Calculations on indium antimony telluride in P3̄m1, trigonal with SCAN yield a volume per atom of 29.0 Å3/atom.
Calculations on PtZrHfSe₆ in P3m1, trigonal (applied [112̄0]–[11̄00] shear of +1.12%) with r2SCAN+D3(BJ) (remark: without LO-TO splitting) yield a highest optical phonon frequency at Γ of 268 1/cm.